When C_O in the Mo(110)/m-HfO2(010)/Mo(110) stack (distance to the outermost electrode plane 9.8 Å, interface 1, in HfO2 (monoclinic), coordination 3 Hf, sheet density 9.4×10¹³ cm⁻²) is calculated with LAK (remark: one site in one model), the charge state at the electrode Fermi level is -2 e, the defect-induced gain in Bader electrons of the electrode is -0.54 and the q_B(C), the net Bader charge is -1.88 e.